First-principles data

orthorhombic HfO2 (Pca21), nearest-neighbor V_O–Y_Hf pair, charge +2, spin 1/2, on the O site with 3 Hf at a mean 2.10 Å, about C1 symmetry, nucleus: O with 3 Hf at 2.11 to 2.17 Å and 1 Y at 2.82 Å, 2.63 Å from the atom with the most spin by HSE06 (remark: the electron may be partly the host's own) → smallest-magnitude principal value of the ¹⁷O hyperfine tensor -2.37 MHz, intermediate-magnitude principal value of the ¹⁷O hyperfine tensor -2.55 MHz, ¹⁷O principal hyperfine coupling constant (largest in magnitude) -19.2 MHz, core contribution to the ¹⁷O Fermi contact term 4.52 MHz